Simulation summary

Q: What does r²SCAN+rVV10 give for TiPdAl (space group P63/mmc)?
A: The density is 6.60 g/cm³, the energy above competing phases is -18 meV/atom, the cohesive energy is 5.05 eV/atom and the states at Fermi level is 0.64 per eV per atom.